Task: estimate the PBEsol ΔSCF on r2SCAN+rVV10 geometries result for a surface Ru atom (bonded to 6 Al and 4 Ru, and to N of the adsorbate; 0.2 Å above the adsorbate-free surface's top heavy atom) beside intact adsorbed N2 on bare RuAl(110) (coverage 1.00 per nm²) (remark: its lab check passed, but had no case like this).
Answer: core-level Ru 3d5/2 binding-energy shift (relative to the substrate's own line) 0.41 eV

Q: What does r2SCAN+rVV10//rev-vdW-DF2 give for COOH* dissociation to CO2* + H* on the IrAl(110) surface exposing both Al and Ir (remark: the same calculation in rev-vdW-DF2 missed its lab check)?
A: The activation barrier from the adsorbed reactant is 1.01 eV.

Q: What does one-shot HSE06 on r2SCAN+rVV10 orbitals and geometries give for a substrate-free HfO2 film 8 cation layers thick, cut parallel to the (-101) plane of the monoclinic P21/c crystal (H2O uptake: 1 per 35 Å² per face) (remark: not checked against measurements; sensitive to the arrangement of H)?
A: The change in ionisation energy from the bare film (from the bulk band edge, mean of both faces) is -0.06 eV.

Q: What does PBE0-D3(BJ)//ωB97X-D3(BJ) give for the gas-phase dissociation MoCpCl → MoCp + Cl (remark: not checked against measurements)?
A: The bond dissociation energy at 0 K is 5.28 eV.

Task: estimate the ωB97M-V without VV10//ωB97X-D3(BJ) result for gaseous Rh(iPr-amd)(CO) (name: carbonyl(N,N'-diisopropylacetamidinato)rhodium).
Answer: dipole moment 3.52 D

Q: What does PBE0-D3(BJ) on r2SCAN+rVV10 geometries give for one CH4 molecule in hydrogenated amorphous silicon-carbon alloy (a-SiC:H) with 42 at.% H (model composition Si40C44H60) (most favorable site in one cell, center to nearest glass atom 2.69 Å before insertion, shortest contact after insertion 2.19 Å for H–H) (remark: not checked against measurements; the glass is a bond-switching model)?
A: The solution energy (from the free gas, negative if bound) is -0.40 eV.

Q: What does DFT-HSE06 give for an Au interstitial defect (Au_i) in beta-Si3N4 (P6_3/m, hexagonal) (charge -2, spin 1/2, about Cs symmetry, nucleus: Si with 4 N at 1.74 to 1.79 Å, 2.92 Å from the atom with the most spin) (remark: this charge is never the stable one; the isotropic part lacks core polarization)?
A: The principal ²⁹Si hyperfine value (smallest in size) is -9.57 MHz, the principal ²⁹Si hyperfine value (middle in size) is -9.60 MHz and the principal ²⁹Si hyperfine value (largest in size) is -11.7 MHz.

Q: What does B2GP-PLYP-D3(BJ)//ωB97X-D3(BJ) give for the gas-phase dissociation RuMe3 → RuMe2 + CH3 (remark: not checked against measurements)?
A: The bond dissociation energy at 0 K is 2.47 eV.

Q: What does r2SCAN+rVV10//rev-vdW-DF2 give for the reaction Rh(C2H4)2(acac)* → Rh(C2H4)(acac)* + C2H4* on Rh(111) (acac: acetylacetonate) (remark: this method puts whole depositions too far uphill; the slab's lower magnetic state isn't used)?
A: The reaction energy (each species adsorbed separately) is -0.14 eV.

Q: What does rev-vdW-DF2 give for OH adsorbed on Al/Ni-terminated NiAl(110) (slab cell with a surface area of 0.94 nm²) (remark: not checked against measurements; the surface itself rearranges; lies above a mixture of thinner and denser layers in rev-vdW-DF2)?
A: The mean formation energy per adsorbate (10.7 per nm², against H2O(g) and H2(g)) is -0.88 eV.

Task: estimate the harmonic transition-state theory on optB88-vdW//rev-vdW-DF2 result for N(CH3)2* dissociation to CH3NCH2* + H* on the Al3Sc(111) surface exposing both Al and Sc (remark: the same calculation in rev-vdW-DF2 missed its lab check on barriers).
Answer: log10 of the forward rate constant in s⁻¹ (200 °C) 5.7, log10 of the forward rate constant in s⁻¹ (300 °C) 7.0, log10 of the forward rate constant in s⁻¹ (400 °C) 7.9 and log10 of the backward rate constant in s⁻¹ (300 °C, per site at unit coverages) 2.2

Q: What does ωB97M-V/C-PCM//B3LYP-D4 give for the HF2⁻-induced splitting of the Si–N bond of the water-solvated silicon nitride cluster SiF3-NHSiH3 (no further explicit waters, etchant at 1 mol/L, associative path) (remark: this method missed its lab check; with so few waters the separated reactants lie too high, so the etchant seems too reactive; ωB97M-V's Si-N barriers are far below those from measured etch rates)?
A: The Gibbs energy barrier at 25 °C (largest rise from the reactants or any minimum reached first) is 42.4 kJ/mol and the log10 of the Eyring rate per bond in s⁻¹ (25 °C, 1 mol/L of etchant) is 5.4.

Task: estimate the DFT-r2SCAN result for ordered In-for-Ga substitution (1 per 6 Ga sites) in GaN (P6_3mc, hexagonal) (wurtzite phase, neutral Ga5InN6 cell with P31m symmetry, under uniaxial tensile stress in the [0001] direction).
Answer: transverse strain (along [2-1-10], at 1% tensile strain) -0.2 %, transverse strain (along [2-1-10], at 2.5% tensile strain) -0.5 %, transverse strain (along [2-1-10], at 5% tensile strain) -0.9 %, transverse strain (along [2-1-10], at 7.5% tensile strain) -1.2 %, transverse strain (along [2-1-10], at 10% tensile strain) -1.4 % and transverse strain (along [2-1-10], at 12.5% tensile strain) -1.5 %

Task: estimate the B2GP-PLYP-D3(BJ)//ωB97X-D3(BJ) result for the gas-phase dissociative ionization e⁻ + BH2(NHMe) → BH2⁺ + NHMe + 2 e⁻ (remark: not checked against measurements).
Answer: thermochemical threshold energy at 0 K 14.00 eV

Q: What does rev-vdW-DF2 give for SiFCH3(ads) → CH3(ads) + SiF(ads) on IrSi(011) with Si termination, axes b < a < c (remark: not checked against measurements)?
A: The reaction energy (each species adsorbed separately) is 0.14 eV.

Task: estimate the LAK on r2SCAN geometries result for an O atom (bonded to 2 Ga and 2 Zn; 2.46 Å from the defect) at interstitial H (charge -1; as H on metal; nearest metals Zn at 1.7 Å, In at 1.9 Å, Zn at 2.6 Å, Ga at 2.8 Å and Ga at 3.0 Å) in amorphous phase of InGaZnO4 (270 K/ps quench) (remark: such values missed their lab check; a learned potential made the glass; usually not the lowest form at this charge).
Answer: quadrupole coupling C_Q of ¹⁷O 3.59 MHz